Computed values

bare GaN(10-10), ordered monolayer of the phosphonic acid C11H25O3P (R-PO(OH)2 → RPO3H* + H*, R = undecyl, H* on a surface anion), 3.04 molecules per nm², 1 per cell
functional: r2SCAN+rVV10 on rev-vdW-DF2 geometries
remark: this kind of calculation missed its lab check; such changes were mostly too negative; protons moved, so the layer isn't quite the equation's product
change in work function on coating (the step in the vacuum level, with no band bending): 0.56 eV

breakup of surface-bound HCOOH into adsorbed HCO and OH fragments on the (321) face of molybdenum already carrying 9.0 CO per square nanometer, 1.11 nm² cell
functional: r2SCAN+rVV10//rev-vdW-DF2
remark: the same calculation in rev-vdW-DF2 missed its lab check on clean surfaces' barriers; the surface itself rearranges; the layer has a lower arrangement that the search missed; the barrier may be too high, as the path starts above the reactants' lowest state; the layer rearranges into a higher form than its reference, and a lower one may exist; the search may have missed a lower arrangement of the layer
activation barrier from the adsorbed reactant: 0.41 eV

Ge-substituted GaP (F-43m, P-site dopant fraction 6.25%, dopant concentration 1.5×10²¹ cm⁻³), periodic array of neutral dopants, at the undoped r2SCAN lattice, no spin-orbit coupling
functional: HSE06 on r2SCAN geometries
remark: not checked against measurements
number of free holes per dopant: 1
calculated band gap of the undoped host: 2.263 eV

the reactant complex of the gas-phase insertion ReCl5 + SiH2 → Re(SiH2Cl)Cl4, triplet
functional: ωB97X-D3(BJ)
Re-Cl distance (bond that the reaction breaks): 2.54 Å
Re-Cl Mayer bond order (bond that the reaction breaks): 0.39
Re-Si distance (bond that the reaction forms): 3.62 Å
Re-Si Mayer bond order (bond that the reaction forms): 0.03
Si-Cl distance (bond that the reaction forms): 2.12 Å
Si-Cl Mayer bond order (bond that the reaction forms): 0.94